Computed values

According to r²SCAN+rVV10, Ba2Pb [Pnma, orthorhombic] has a hole effective mass in the heaviest direction of 1.10 mₑ, a vertical energy spacing from the valence band edge to the next band below of 0.14 eV, a minimum energy separation to the next conduction band for states near the CBM of 0.34 eV, a smallest separation ΔE_min to the next band for near-edge hole states of 0.00 eV, a larger of the average electron and hole effective masses of 0.46 mₑ and an e–h directional contrast of 1.7.
According to r²SCAN, static, by perturbation theory, LiBi2NbO6 [R3] has a static powder d_eff of 8.01 pm/V and a largest static nonlinear optical coefficient d for parallel polarisations of 10.03 pm/V.
At the r²SCAN, from the optical spectrum level, Li2ZnAl [F-43m, cubic] shows an intraband plasma frequency of 7.22 eV.
At the r²SCAN+rVV10 level, hexagonal perovskite Ba5Nb4O15 shows a ΔHf of -3.28 eV/atom.
At the TASK level, Cs4K2(O2)3 [Immm, orthorhombic] shows a calculated Eg^dir − Eg (TASK) of 0.07 eV.
According to r²SCAN+rVV10, RbAu [Pm-3m, cubic] has a calculated smallest valence-to-conduction band separation at the same k-point of 1.70 eV.
At the hybrid DFT (HSE06) level, SrPbTi2O6 [P4mm, tetragonal] shows a calculated smallest valence-to-conduction band separation at the same k-point of 3.70 eV and a mass density of 6.55 g/cm^3.
According to hybrid DFT (HSE06), BaPbSn2O6 [Imm2, orthorhombic] has a ΔHf of -1.80 eV/atom.
At the hybrid DFT (HSE06) level, Sn2SiSF6 [P1, triclinic] shows a calculated smallest valence-to-conduction band separation at the same k-point of 3.59 eV.
At the DFT (r2SCAN) level, LaBiMn2O6 [R3, rhombohedral] shows a magnetic moment per atom of 0.80 μ_B/atom.
According to r²SCAN+rVV10, AgNO3 [P-421m, tetragonal] has a mass density of 4.93 g/cm^3 and a cohesive energy (E_coh) of 3.61 eV/atom. Experimentally, AgNO3 (orthorhombic, Pbca) has a density of 4352 kg/m³ (293 K).
At the r²SCAN+rVV10 level, BaPtBiAs [Cmcm, orthorhombic] shows a cell volume per atom of 26.5 Å³/atom.
According to hybrid DFT (HSE06), CsTlTi2O5 [Cm] has a calculated energy gap of 4.23 eV.
According to DFT (r2SCAN), NaBiTi2O6 [Pc, monoclinic] has a cell volume per atom of 11.8 Å³/atom.
At the G0W0 from r²SCAN (with r²SCAN's spin-orbit coupling added) level, BaTe2O5 [P2/c] shows a calculated smallest direct gap from G0W0 with spin-orbit coupling of 4.86 eV and a calculated difference between the direct and fundamental band gaps (G0W0+SOC) of 0.07 eV.
At the hybrid DFT (HSE06) level, Li2MgSiO4 [I-4, tetragonal] shows a static relative permittivity of 5.9.